DFT results

At the LDA on r²SCAN+rVV10 geometries level, a slab model of the orthorhombic Pca21 ZrO2 (101) surface (free-standing, 8 cation layers) (P ∥ c, 3 H2O(ads) per face, 37 Å² cell) (remark: the same calculation in r2SCAN+rVV10 missed its lab check; includes the effect of the field from its faces' net charge; it may have no barrier to the lower form; only metastable) shows an energy change from the bare film (per H2O taken up, negative if favorable) of -1.780 eV.

At the one-shot HSE06 on r²SCAN+rVV10 orbitals and geometries level, a free-standing (112) film of 8 cation layers cut from tetragonal (P42/nmc) Hf0.5Zr0.5O2 (indexed on a 3.6 × 3.6 × 5.2 Å cell, Hf and Zr in alternate planes, with 3 H2O taken up on each face per 37 Å² cell) (remark: the same calculation in r2SCAN+rVV10 missed its lab check; it may have no barrier to the lower form; rough, as the bare film leaves this phase; only metastable) shows an energy change from the bare film (per H2O taken up, negative if favorable) of -1.272 eV.

According to one-shot HSE06 on r²SCAN+rVV10 orbitals and geometries, a free-standing (001) film of 6 cation layers cut from polar orthorhombic (Pca21) HfO2 (polar axis c, with 1 × (O replaced by 2 Cl) on each face per 26 Å² cell, faces named by its polarization as cut) (remark: not checked against measurements; the film left that phase as it relaxed, and what it became depends on the search; rough, as the bare film leaves this phase) has an energy change from the bare film (per O replaced by 2 Cl, taking up HCl and giving off H2O, negative if favorable) of -0.532 eV.